crystal; symmetry; case; measured; functional; remark; result
rhombohedral Sb; R-3m; +1% biaxial strain in the (0001) plane; -; PBE+D3; doubtful; density of states within about 0.2 eV of the Fermi level 0.064 states/eV per atom
ReTiS₂Se₂; P3m1; at 1.5 GPa; -; LDA; -; density of states within about 0.2 eV of the Fermi level 0.773 states/eV per atom
Ti₂NbCN₂; P3̄m1; -; -; PBE; doubtful: the k-mesh, or the interpolation on it, may be too coarse; density of states within about 0.2 eV of the Fermi level 0.361 states/eV per atom
beryllium (Be); P6₃/mmc; (0001) biaxial strain, ε = +0.8%; -; PBEsol; -; "density of states within about 0.2 eV of the Fermi level 0.068 states/eV per atom; energy relative to the unstrained cell 0.646 meV/atom; mean in-plane stress, positive in tension 2.668 GPa"
perovskite strontium cobaltite; -; -; ordered moment = 2.5 μB (cubic perovskite, single crystal, for Co, high-pressure synthesis); RPBE; -; "density of states within about 0.2 eV of the Fermi level 0.696 states/eV per atom; spin polarisation near the Fermi level -75.56 %; largest spin moment on one atom 1.757 μB"
Ti₂Ag; I4/mmm; -; -; PW91; -; "density of states within about 0.2 eV of the Fermi level 0.730 states/eV per atom; mean Fermi velocity 3.315 10⁵ m/s"
ordered W₀.₅Mo₀.₅N; Pmm2; -2% uniaxial deformation along [100]; -; revTPSS; doubtful: the average over energy may be far from the value at the Fermi level itself, and can even change the other way; density of states within about 0.2 eV of the Fermi level 0.519 states/eV per atom
CeScSi-type GdTiGe; -; -; -; r²SCAN; -; "density of states within about 0.2 eV of the Fermi level 0.360 states/eV per atom; spin polarisation near the Fermi level 26.87 %; largest spin moment on one atom 7.036 μB"
rubidium graphite (RbC₈); P6/mmm; (0001) plane strained biaxially by +3%, remaining dimensions unchanged; -; r²SCAN+D3(BJ); -; density of states within about 0.2 eV of the Fermi level 0.242 states/eV per atom
FeAu2Ni; P4/mmm; -; -; PBE; not the ground state; "density of states within about 0.2 eV of the Fermi level 1.137 states/eV per atom; spin polarisation near the Fermi level -73.52 %; largest spin moment on one atom 3.178 μB"
cubic tantalum monocarbide; -; uniaxially strained by +2% along [111], zero transverse strain; -; PBE; -; "density of states within about 0.2 eV of the Fermi level 0.329 states/eV per atom; mean Fermi velocity 9.224 10⁵ m/s; energy relative to the unstrained cell 6.684 meV/atom; uniaxial stress, positive in tension 10.40 GPa"
ordered MnS₀.₅Te₀.₅; R3m; [0001], [112̄0] shear strain component = +2.25%; -; revTPSS; -; "density of states within about 0.2 eV of the Fermi level 0.361 states/eV per atom; mean Fermi velocity 1.902 10⁵ m/s; spin polarisation near the Fermi level -45.47 %; largest spin moment on one atom 4.369 μB"